Calculated properties

Formula & Space group & Case & Theory & Remark & Result \\
\hline
ordered SiAs$_{0.5}$P$_{0.5}$ & - & atomically thin sheet & DFT-r2SCAN & - & calculated bandgap energy 2.1 eV \\
hcp nickel & - & (0001) surface, thickness t = 8.0 Å & DFT-PBEsol & - & density of states N(E) averaged over approximately E$_{F}$ ± 0.2 eV 1.971 states/eV per atom; spin polarisation near the Fermi level -83.12 %; maximum local spin moment 0.720 Bohr magnetons \\
rhombohedral ordered Cd$_{0.5}$Zn$_{0.5}$Te & R3m, rhombohedral & neutral cadmium monovacancy, 28-site supercell & HSEsol & - & maximum local spin moment 0.226 Bohr magnetons \\
orthorhombic ordered TiSe$_{0.5}$S$_{0.5}$ & Imm2, orthorhombic & (100) surface, thickness t = 9.9 Å & DFT-PBEsol & - & work function Φ 3.7 eV \\
orthorhombic aluminum niobate & Pbcn, orthorhombic & - & r²SCAN+rVV10 & - & cell volume per atom 10 Å3/atom \\
trigonal SnSi$_{2}$ & P3m1, trigonal & (11$\bar{2}$0) surface, H-terminated 6.2 Å slab & DFT-PBE & - & ionisation energy 4.7 eV \\
orthorhombic RbO & Immm, orthorhombic & (100) surface, thickness t = 10.4 Å & DFT-r2SCAN & - & mean nearest-neighbor separation 2.150 angstrom; height difference between the highest and lowest nuclei in the film 8.283 angstrom; separation of the closest pair of atoms 1.515 angstrom \\
hexagonal HfWN$_{2}$ & P$\bar{6}$m2, hexagonal & (11$\bar{2}$0) surface, thickness t = 4.4 Å & DFT-PBEsol & doubtful: it includes the strain energy of another functional's geometry & surface energy per unit area 2.1 J m-2 \\
CaAl2Si2 & P-3m1 & - & PBE+D4 & - & density of states N(E) averaged over approximately E$_{F}$ ± 0.2 eV 0.135 states/eV per atom \\
BiSbSeTe$_{2}$ & - & atomically thin sheet & revTPSS & doubtful & ionisation energy 5.6 eV \\
tetragonal ordered ZnS$_{0.8}$Te$_{0.2}$ & I$\bar{4}$m2, tetragonal & (100) surface, thickness t = 7.8 Å & DFT-PBEsol & - & mean nearest-neighbor separation 2.308 angstrom; separation of the closest pair of atoms 2.258 angstrom \\
tetragonal NaLiAsPN$_{4}$ & I$\bar{4}$, tetragonal & neutral phosphorus on the lithium site, pure-element reservoirs, 32-atom supercell & DFT-PBEsol & - & energy of formation 5.1 eV \\
orthorhombic Ba$_{5}$Sn$_{3}$ & Fmmm, orthorhombic & substitutional gallium on the tin site (8-fold site), substitution level 1/12 & MACE-MPA-0 (machine-learned potential) & - & substitution energy E$_{sub}$ 1.2 eV \\
tetragonal Mn$_{2}$NiAu & P4/mmm, tetragonal & (110) surface, thickness t = 8.3 Å & DFT-PBEsol & - & density of states N(E) averaged over approximately E$_{F}$ ± 0.2 eV 0.532 states/eV per atom; maximum local spin moment 3.824 Bohr magnetons \\
triclinic NaLiSn$_{4}$As$_{4}$ & P$\bar{1}$, triclinic & substitutional gallium on the tin site (site 1 of 2), substitution level 1/12 & DFT-PBE & - & substitution energy E$_{sub}$ 0.1 eV \\
WSSe & - & substitutional phosphorus on the sulfur site in a sheet, substitution level 1/12 & PBE0@PBE & - & calculated maximum bandgap in the neighbourhood of the Fermi energy 1.714 eV; calculated E$_{LUMO}$ − E$_{HOMO}$ 1.171 eV; total magnetic moment per cell 1 Bohr magnetons; maximum local spin moment 0.144 Bohr magnetons \\
hexagonal Hf$_{3}$ZrNb$_{4}$N$_{8}$ & P$\bar{6}$m2, hexagonal & - & DFT (LDA) & doubtful: it includes the strain energy of another functional's geometry & E$_{f}$ -1.8 eV atom⁻¹ \\
monoclinic LuTaS$_{2}$Se$_{2}$ & Pm, monoclinic & atomically thin sheet, 2 layers thick & PBE+D3(BJ) & - & density of states N(E) averaged over approximately E$_{F}$ ± 0.2 eV 0.122 states/eV per atom \\
η-AuSn$_{4}$ & Ccce, orthorhombic & (001) surface, thickness t = 10.0 Å & rev-vdW-DF2 & doubtful: it includes the strain energy of another functional's geometry & surface energy per unit area 0.6 J m-2 \\
monoclinic ordered Hf$_{0.5}$Ti$_{0.5}$O$_{2}$ & C2/m, monoclinic & (001) surface, thickness t = 14.5 Å & MACE-MPA-0 (machine-learned potential) & - & surface energy per unit area 0.8 J m-2 \\
trigonal ZrSiC$_{2}$ & P3m1, trigonal & substitutional scandium on the zirconium site (site 1 of 2), substitution level 1/8 & DFT-PBEsol & - & substitution energy E$_{sub}$ 0.8 eV \\
Sn$_{3}$SSe$_{5}$ & - & neutral tin monovacancy (next to 6 Se) in a sheet, 27-site supercell & DFT-PBEsol & - & out-of-plane distance between the outermost atoms 3.588 angstrom; mean radial displacement of the defect's first coordination shell (positive outward) 0.178 angstrom; largest host-atom relaxation distance 1.115 angstrom \\
trigonal Ga$_{2}$InN$_{3}$ & P$\bar{3}$m1, trigonal & substitutional cadmium on the indium site, substitution level 1/4 & DFT-PBE & doubtful: the moment doesn't fit the electron count, so bands are partly filled on this k-mesh & total magnetic moment per cell 0.775 Bohr magnetons; maximum local spin moment 0.059 Bohr magnetons \\
monoclinic InGa$_{5}$AsP$_{2}$Sb$_{3}$ & Cm, monoclinic & - & DFT-PBE & - & ρ$_{calc}$ 5.010 g cm⁻³; mean nearest-neighbor separation 2.512 angstrom; a-axis length 14.00 angstrom; b-axis lattice constant 4.228 angstrom; unit-cell parameter c 11.94 angstrom; β (conventional cell) 115.1 deg \\